amorphous InGaZnO4 cooled from the melt at 270 K/ps, O atom (bonded to 3 In at 2.12 to 2.18 Å), defect-free, quenched sample 1
functional: HSE06 on r²SCAN geometries
remark: such values missed their lab check; a learned potential made the glass
¹⁷O NMR quadrupolar coupling parameter C_Q: 4.22 MHz